With ωB97M-V/SMD//B3LYP-D4, we obtain for the aqueous cleavage of the Si-H bond of SiH-H on an edge of a ten-atom cage cut from silicon and capped with H, as on a (100) face (a cluster model of silicon) by F⁻ (with 3 extra explicit water molecules and 1 M etchant, via an associative route) (remark: this method missed its lab check) a G(reactant complex) − G(separated reactants) at 25 °C of 31.0 kJ mol⁻¹, a G(TS1) − G(separated reactants) for Si–F formation at 25 °C of 56.5 kJ mol⁻¹, a Gibbs free energy of the intermediate (adduct) relative to the separated reactants at 25 °C of 46.3 kJ mol⁻¹, a ΔG‡ of TS2 (Si–H scission with H transfer, 25 °C) measured from the separated reactants of 118.3 kJ mol⁻¹ and a Gibbs free energy of the product complex relative to the separated reactants at 25 °C of -14.9 kJ mol⁻¹.
With ωB97M-V/C-PCM//B3LYP-D4, we obtain for the aqueous cleavage of the Si-O bond of Si(OSi(OH)3)(OH)2-OSi(OH)3 (a cluster model of SiO2) by H3PO4 (with 3 extra explicit water molecules and 1 M etchant, via an associative route) (remark: this method missed its lab check) a G(reactant complex) − G(separated reactants) at 25 °C of 15.9 kJ mol⁻¹, a G(TS1) − G(separated reactants) for Si–O formation at 25 °C of 69.2 kJ mol⁻¹, a Gibbs free energy of the intermediate (adduct) relative to the separated reactants at 25 °C of 60.3 kJ mol⁻¹, a free energy of the second transition state (Si–O bond breaking and hydrogen transfer) with respect to the isolated reactants at 25 °C of 63.7 kJ mol⁻¹ and a Gibbs free energy of the product complex relative to the separated reactants at 25 °C of 16.3 kJ mol⁻¹.
With PBE0-D3(BJ)/SMD//B3LYP-D4, we obtain for the aqueous cleavage of the In-O bond of [In(OH)3-OSi(OH)3]⁻ (a cluster model of a silicate of In) by water (hydrolysis in pure water, 3 additional explicit water molecules) (remark: this method missed its lab check; includes the metal's uptake of water; the metal may hold too few waters; forms with a further bridge, which can be much lower, were left out) a G(reactant complex) − G(separated reactants) at 25 °C of -1.4 kJ mol⁻¹, a G(TS) − ΣG(isolated reactants) for In–O bond cleavage at 25 °C of 16.9 kJ mol⁻¹ and a Gibbs free energy of the product complex relative to the separated reactants at 25 °C of 1.4 kJ mol⁻¹.
With r2SCAN-D4/SMD//B3LYP-D4, we obtain for cleavage of the Si–C bond in SiF3-CH3, a molecular model of low-k organosilicate glass, by the OH⁻ ion in water (with 6 extra explicit water molecules and 1 M etchant, via an associative route) (remark: this method missed its lab check) a G(reactant complex) − G(separated reactants) at 25 °C of 27.0 kJ mol⁻¹, an activation free energy ΔG‡ from the isolated reactants to TS1 at 25 °C (H transfer with formation of the Si-O bond) of 36.9 kJ mol⁻¹, a Gibbs free energy of the intermediate (adduct) relative to the separated reactants at 25 °C of -41.5 kJ mol⁻¹, a Gibbs energy of the second transition state relative to the separated reactants (Si-O forms, Si-C breaks and H transfer, 25 °C) of 83.7 kJ/mol and a Gibbs free energy of the product complex relative to the separated reactants at 25 °C of -145.2 kJ mol⁻¹.
With ωB97M-V/C-PCM//B3LYP-D4, we obtain for the aqueous cleavage of the Ge-O bond of GeH2(SiH3)-OH (a cluster model of SiGe) by HF2⁻ (3 further explicit waters, etchant at 1 mol/L, associative path) (remark: this method missed its lab check) a G(reactant complex) − G(separated reactants) at 25 °C of 23.6 kJ mol⁻¹, a ΔG for forming the first intermediate, an adduct, from the separate reactants at 25 °C of 34.1 kJ mol⁻¹, a free energy of the second transition state (2 hydrogen transfers) with respect to the isolated reactants at 25 °C of 50.3 kJ mol⁻¹, a Gibbs free energy of the second intermediate (adduct) relative to the separated reactants at 25 °C of 23.1 kJ mol⁻¹ and a Gibbs free energy of the product complex relative to the separated reactants at 25 °C of 8.6 kJ mol⁻¹.
Calculations on the aqueous cleavage of the Si-Si bond of Si(SiH3)(NH2)(OH)-SiH3 (a cluster model of silicon with nitrogen) by water (associative pathway in pure water, 3 extra explicit H2O) with r2SCAN-D4/SMD//B3LYP-D4 (remark: this method missed its lab check) yield a G(reactant complex) − G(separated reactants) at 25 °C of 7.3 kJ mol⁻¹, a ΔG(separated reactants → TS1) for Si-O formation with 2 H transfers at 25 °C of 56.8 kJ mol⁻¹, a Gibbs free energy of the intermediate (adduct) relative to the separated reactants at 25 °C of -0.6 kJ mol⁻¹, a ΔG‡ measured from the separated reactants at 25 °C (TS2: Si–Si scission and H transfer) of 44.9 kJ mol⁻¹ and a Gibbs free energy of the product complex relative to the separated reactants at 25 °C of -106.4 kJ mol⁻¹.
Calculations on the aqueous cleavage of the Si-O bond of Si(CH3)-O at a corner of the cage Si4O6, whose other corners bear H (a cluster model of a low-k organosilicate) by water (extra explicit H2O: 3, medium: pure water, mechanism: direct with no adduct) with ωB97M-V/SMD//B3LYP-D4 (remark: this method missed its lab check) yield a G(reactant complex) − G(separated reactants) at 25 °C of 26.5 kJ mol⁻¹, a ΔG‡ relative to separated reactants (Si-O forming, Si-O breaking, 4 H transfers, 25 °C) of 84.6 kJ mol⁻¹ and a Gibbs free energy of the product complex relative to the separated reactants at 25 °C of -42.4 kJ mol⁻¹.
Calculations on the aqueous oxidation of the Si-H bond of Si(SiH3)F2-H (a cluster model of silicon) by HO2⁻ (3 further explicit waters, etchant at 1 mol/L, multistep oxidation) with r2SCAN-D4/SMD//B3LYP-D4 (remark: this method missed its lab check) yield a G(reactant complex) − G(separated reactants) at 25 °C of 18.9 kJ mol⁻¹, a Gibbs free energy of the intermediate (adduct) relative to the separated reactants at 25 °C of -53.0 kJ mol⁻¹, a free energy of the second transition state (H–O bond forming, Si–H and O–O bonds breaking, hydrogen transfer) with respect to the isolated reactants at 25 °C of -32.9 kJ mol⁻¹ and a Gibbs free energy of the product complex relative to the separated reactants at 25 °C of -495.4 kJ mol⁻¹.
Calculations on the aqueous cleavage of the Ge-O bond of GeF3-OSiH3 (a cluster model of SiGe's oxide) by H2O2 (keeping its O-O bond) (with 3 extra explicit water molecules and 1 M etchant, via an associative route) with ωB97M-V/SMD//B3LYP-D4 (remark: this method missed its lab check) yield a G(reactant complex) − G(separated reactants) at 25 °C of 33.5 kJ mol⁻¹, a ΔG for forming the first intermediate, an adduct, from the separate reactants at 25 °C of -8.0 kJ mol⁻¹, a G_rel(TS2) at 25 °C (Ge–O bond making, isolated reactants = 0) of 0.7 kJ mol⁻¹, a Gibbs free energy of the second intermediate (adduct) relative to the separated reactants at 25 °C of -18.8 kJ mol⁻¹, a Gibbs free energy change for forming the third intermediate (adduct) from the isolated reactants at 25 °C of -24.1 kJ mol⁻¹ and a G(TS4) − G(separated reactants) for Ge-O cleavage at 25 °C of 13.2 kJ mol⁻¹.
Calculations on the oxidative reaction between the HO2⁻ ion and the Si–H bond of Si(GeH3)(OH)2–H (model cluster for SiGe) in aqueous medium (stepwise oxidative pathway, 1 M etchant, 3 added explicit waters) with LC-ωPBE-D3(BJ)/SMD//B3LYP-D4 (remark: this method missed its lab check) yield a G(reactant complex) − G(separated reactants) at 25 °C of -11.2 kJ mol⁻¹, a G(TS1) − G(separated reactants) for Si–O formation at 25 °C of 25.3 kJ mol⁻¹, a Gibbs free energy of the intermediate (adduct) relative to the separated reactants at 25 °C of 6.4 kJ mol⁻¹, a Gibbs free energy change from the free reactants to the second transition state (H–O bond forms as the Si–H and O–O bonds break) at 25 °C of 73.8 kJ mol⁻¹ and a Gibbs free energy of the product complex relative to the separated reactants at 25 °C of -457.2 kJ mol⁻¹.
With ωB97M-V/C-PCM//B3LYP-D4, we obtain for Nb-O bond breaking by acid hydrolysis (H3O⁺, aqueous) in the NbO(OH)2-ONbO(OH)2 cluster model of Nb2O5 (hydrolysis reaction, 3 additional explicit waters, etchant concentration 1 mol/L) (remark: this method missed its lab check; includes the metal's uptake of water; the metal may hold too few waters; forms with a further bridge, which can be much lower, were left out) a G(reactant complex) − G(separated reactants) at 25 °C of -24.9 kJ mol⁻¹ and a Gibbs free energy of the product complex relative to the separated reactants at 25 °C of 48.7 kJ mol⁻¹.
Calculations on the aqueous cleavage of the Ta-O bond of TaO(OH)2-OTaO(OH)2 (a cluster model of Ta2O5) by Cl⁻ (3 further explicit waters, etchant at 1 mol/L, a path on which the metal first binds the new group) with LC-ωPBE-D3(BJ)/SMD//B3LYP-D4 (remark: this method missed its lab check; includes the metal's uptake of water; the metal may hold too few waters; forms with a further bridge, which can be much lower, were left out) yield a G(reactant complex) − G(separated reactants) at 25 °C of -75.0 kJ mol⁻¹, a G(TS1) − G(separated reactants) for Ta–Cl formation at 25 °C of -43.6 kJ mol⁻¹, a Gibbs free energy of the intermediate (bond intact, new non-water ligand on the metal) relative to the separated reactants at 25 °C of -67.8 kJ mol⁻¹, a Gibbs free energy change ΔG on going from the separated reactants to the second TS (Ta–O scission) at 25 °C of -20.0 kJ mol⁻¹ and a Gibbs free energy of the product complex relative to the separated reactants at 25 °C of -31.4 kJ mol⁻¹.
With r2SCAN-D4/SMD//B3LYP-D4, we obtain for the aqueous cleavage of the Si-O bond of Si(OH)2-O in the ring Si(OH)2O(Si(OH)2O) (a cluster model of strained SiO2) by H3PO4 (with 3 extra explicit water molecules and 1 M etchant, via an associative route) (remark: this method missed its lab check) a G(reactant complex) − G(separated reactants) at 25 °C of 4.5 kJ mol⁻¹, a ΔG for forming the first intermediate, an adduct, from the separate reactants at 25 °C of -8.1 kJ mol⁻¹, a ΔG‡(TS2, H transfer) measured from the separated reactants at 25 °C of -4.8 kJ mol⁻¹, a Gibbs free energy of the second intermediate (adduct) relative to the separated reactants at 25 °C of 1.5 kJ mol⁻¹, a G(TS3) − G(separated reactants) at 25 °C for Si–O bond breaking with 3 H transfers of 1.9 kJ mol⁻¹ and a Gibbs free energy of the product complex relative to the separated reactants at 25 °C of -80.1 kJ mol⁻¹.
With ωB97M-V/SMD//B3LYP-D4, we obtain for the aqueous oxidation of the Si-H bond of Si(SiH3)(NH2)(OH)-H (a cluster model of silicon with nitrogen) by HO2⁻ (stepwise oxidative pathway, 1 M etchant, 3 added explicit waters) (remark: this method missed its lab check) a G(reactant complex) − G(separated reactants) at 25 °C of -0.8 kJ mol⁻¹, a G(TS1) − G(separated reactants) for Si–O formation at 25 °C of 18.7 kJ mol⁻¹, a Gibbs free energy of the intermediate (adduct) relative to the separated reactants at 25 °C of 2.1 kJ mol⁻¹ and a Gibbs free energy of the product complex relative to the separated reactants at 25 °C of -445.4 kJ mol⁻¹.
With r2SCAN-D4/SMD//B3LYP-D4, we obtain for acid hydrolysis of the B-O bond in BF2-OSi(OH)3 (a borosilicate glass cluster model) with H3O⁺ in aqueous solution (with 3 extra explicit water molecules and 1 M etchant, via an associative route) (remark: this method missed its lab check; probably too high, as the hydronium must stay beside the bond) a G(reactant complex) − G(separated reactants) at 25 °C of 25.7 kJ mol⁻¹, an activation free energy ΔG‡ from the isolated reactants to TS1 at 25 °C (H transfer with formation of the B-O bond) of 23.7 kJ mol⁻¹, a ΔG for forming the first intermediate, an adduct, from the separate reactants at 25 °C of -0.4 kJ mol⁻¹, a Gibbs free energy of the second intermediate (adduct) relative to the separated reactants at 25 °C of 6.0 kJ mol⁻¹ and a Gibbs free energy of the product complex relative to the separated reactants at 25 °C of 7.2 kJ mol⁻¹.
Calculations on the aqueous oxidation of the Ge-Te bond of GeH2(OH)-TeGeH3 (a cluster model of GeTe) by H2O2 (3 further explicit waters, etchant at 1 mol/L, multistep oxidation) with PBE0-D3(BJ)/SMD//B3LYP-D4 (remark: this method missed its lab check) yield a G(reactant complex) − G(separated reactants) at 25 °C of 14.7 kJ mol⁻¹, a Gibbs energy of the first transition state relative to the separated reactants (Te-O forms, O-O breaks and H transfer, 25 °C) of 92.8 kJ/mol, a Gibbs energy of the first intermediate relative to the separated reactants (with the bond whole after the oxidant has split, 25 °C) of -115.6 kJ/mol, a Gibbs energy of the second intermediate relative to the separated reactants (with the bond whole after the oxidant has split, 25 °C) of -147.4 kJ/mol, a ΔG of TS3 vs. separated reactants (Te-O bond forming, 2 H transfers, 25 °C) of -124.5 kJ mol⁻¹ and a Gibbs energy of the third intermediate relative to the separated reactants (with the bond whole after the oxidant has split, 25 °C) of -135.7 kJ/mol.
With LC-ωPBE-D3(BJ)/SMD//B3LYP-D4, we obtain for the combined attack of HF and H3O⁺ on a Hf(OH)3-OHf(OH)3 cluster representing HfO2 with Hf–O bond rupture in aqueous medium (3 additional explicit water molecules, 1 M preassociated etchant, incoming ligand binds to the metal first) (remark: this method missed its lab check; includes the metal's uptake of water; the metal may hold too few waters; forms with a further bridge, which can be much lower, were left out) a G(reactant complex) − G(separated reactants) at 25 °C of -163.3 kJ mol⁻¹, a G(TS1) − G(separated reactants) for Hf–F formation at 25 °C of -114.9 kJ mol⁻¹, a Gibbs free energy of the intermediate (bond intact, new non-water ligand on the metal) relative to the separated reactants at 25 °C of -199.9 kJ mol⁻¹, a Gibbs free energy change ΔG on going from the separated reactants to the second TS (Hf–O scission) at 25 °C of -129.9 kJ mol⁻¹ and a Gibbs free energy of the product complex relative to the separated reactants at 25 °C of -181.1 kJ mol⁻¹.
With r2SCAN-D4/SMD//B3LYP-D4, we obtain for Si–O bond cleavage in Si(OH)3-OSiH3 (SiO2 cluster model) by HF with HCl in aqueous solution (extra explicit H2O: 3, etchant: 1 mol/L, preassociated, mechanism: associative) (remark: this method missed its lab check) a G(reactant complex) − G(separated reactants) at 25 °C of 8.0 kJ mol⁻¹, an activation free energy ΔG‡ from the isolated reactants to TS1 at 25 °C (H transfer with formation of the Si-F bond) of 54.0 kJ mol⁻¹, a ΔG for forming the first intermediate, an adduct, from the separate reactants at 25 °C of 30.9 kJ mol⁻¹, a ΔG‡(TS2, H transfer) measured from the separated reactants at 25 °C of 37.3 kJ mol⁻¹, a Gibbs free energy of the second intermediate (adduct) relative to the separated reactants at 25 °C of 32.8 kJ mol⁻¹ and a Gibbs free energy of the product complex relative to the separated reactants at 25 °C of 3.8 kJ mol⁻¹.
With DLPNO-CCSD(T)/CBS//B3LYP-D4 plus ωB97M-V/SMD solvation, we obtain for the aqueous cleavage of the Ge-Si bond of Ge(SiH3)(OH)2-SiH3 (a cluster model of SiGe) by HF (3 further explicit waters, etchant at 1 mol/L, associative path) (remark: this method missed its lab check) a G(reactant complex) − G(separated reactants) at 25 °C of 17.7 kJ mol⁻¹, a ΔG for forming the first intermediate, an adduct, from the separate reactants at 25 °C of 73.2 kJ mol⁻¹, a Gibbs free energy change ΔG on going from the separated reactants to the second TS (Ge–Si scission) at 25 °C of 163.9 kJ mol⁻¹, a Gibbs free energy change at 25 °C from the separated reactants to the second intermediate, with the bond broken and a new group bonded to the central atom of 155.3 kJ mol⁻¹ and a Gibbs free energy of the product complex relative to the separated reactants at 25 °C of -17.8 kJ mol⁻¹.
With LC-ωPBE-D3(BJ)/SMD//B3LYP-D4, we obtain for H2SO4-mediated Ga–N bond scission in the GaN model cluster Ga(OH)2(H2O)-NHGa(OH)2(H2O) in water (3 additional explicit water molecules, 1 M preassociated etchant, incoming ligand binds to the metal first) (remark: this method missed its lab check; includes the metal's uptake of water; the metal may hold too few waters; forms with a further bridge, which can be much lower, were left out) a G(reactant complex) − G(separated reactants) at 25 °C of -40.4 kJ mol⁻¹, a Gibbs free energy of the intermediate (bond intact, new non-water ligand on the metal) relative to the separated reactants at 25 °C of -64.5 kJ mol⁻¹, a Gibbs free energy change ΔG on going from the separated reactants to the second TS (Ga–N scission) at 25 °C of 3.6 kJ mol⁻¹ and a Gibbs free energy of the product complex relative to the separated reactants at 25 °C of -64.4 kJ mol⁻¹.
Calculations on the aqueous reaction Zn(OH)(H2O)2-OZn(OH)(H2O)2 + H3PO4 (Zn-O scission, cluster model of In, Ga, Zn or Sn oxide, e.g. IGZO, ITO) (microsolvated by 3 extra waters, 1 mol/L etchant, metal binds the entering ligand first) with LC-ωPBE-D3(BJ)/SMD//B3LYP-D4 (remark: this method missed its lab check; includes the metal's uptake of water; the metal may hold too few waters; forms with a further bridge, which can be much lower, were left out) yield a G(reactant complex) − G(separated reactants) at 25 °C of -56.9 kJ mol⁻¹, a Gibbs free energy of the intermediate (bond intact, new non-water ligand on the metal) relative to the separated reactants at 25 °C of -77.0 kJ mol⁻¹, a Gibbs free energy change ΔG on going from the separated reactants to the second TS (Zn–O scission) at 25 °C of -53.3 kJ mol⁻¹ and a Gibbs free energy of the product complex relative to the separated reactants at 25 °C of -71.3 kJ mol⁻¹.
With LC-ωPBE-D3(BJ)/SMD//B3LYP-D4, we obtain for the aqueous cleavage of the Si-Ge bond of Si(GeH3)(OH)2-GeH3 (a cluster model of SiGe) by two HF (3 further explicit waters, etchant at 1 mol/L, its parts already together, associative path) (remark: this method missed its lab check) a G(reactant complex) − G(separated reactants) at 25 °C of 24.8 kJ mol⁻¹, a G(TS1) − G(separated reactants) for Si–F formation at 25 °C of 60.5 kJ mol⁻¹, a ΔG for forming the first intermediate, an adduct, from the separate reactants at 25 °C of 51.6 kJ mol⁻¹, a Gibbs free energy change ΔG on going from the separated reactants to the second TS (Si–Ge scission) at 25 °C of 86.0 kJ mol⁻¹, a Gibbs free energy change at 25 °C from the separated reactants to the second intermediate, with the bond broken and a new group bonded to the central atom of 64.1 kJ mol⁻¹ and a relative free energy of TS3 (2 H transfers, 25 °C, isolated reactants = 0) of 68.4 kJ mol⁻¹.
Calculations on the aqueous cleavage of the Si-N bond of Si(OH)3-NHSiH3 (a cluster model of silicon nitride) by NH2OH (by its O) (with 3 extra explicit water molecules and 1 M etchant, via an associative route) with ωB97M-V/SMD//B3LYP-D4 (remark: this method missed its lab check) yield a G(reactant complex) − G(separated reactants) at 25 °C of 13.1 kJ mol⁻¹, a G(TS1) − G(separated reactants) for Si–O formation at 25 °C of 80.9 kJ mol⁻¹, a ΔG for forming the first intermediate, an adduct, from the separate reactants at 25 °C of 54.8 kJ mol⁻¹, a ΔG‡(TS2, H transfer) measured from the separated reactants at 25 °C of 55.6 kJ mol⁻¹, a Gibbs free energy of the second intermediate (adduct) relative to the separated reactants at 25 °C of 34.2 kJ mol⁻¹ and a TS3 free energy vs. free reactants (Si-N bond rupture, 25 °C) of 36.5 kJ mol⁻¹.
With ωB97M-V/SMD//B3LYP-D4, we obtain for the aqueous cleavage of the Si-O bond of Si(OSiH3)2(CH3)-OSiH3 (a cluster model of a low-k organosilicate) by HF with acetic acid (extra explicit H2O: 3, etchant: 1 mol/L, preassociated, mechanism: associative) (remark: this method missed its lab check) a G(reactant complex) − G(separated reactants) at 25 °C of 30.4 kJ mol⁻¹, a ΔG(separated reactants → TS1) for Si-F formation with 2 H transfers at 25 °C of 71.5 kJ mol⁻¹, a ΔG for forming the first intermediate, an adduct, from the separate reactants at 25 °C of 64.5 kJ mol⁻¹, a ΔG‡(TS2, H transfer) measured from the separated reactants at 25 °C of 68.6 kJ mol⁻¹, a Gibbs free energy of the second intermediate (adduct) relative to the separated reactants at 25 °C of 48.1 kJ mol⁻¹ and a Gibbs free energy of the product complex relative to the separated reactants at 25 °C of 20.6 kJ mol⁻¹.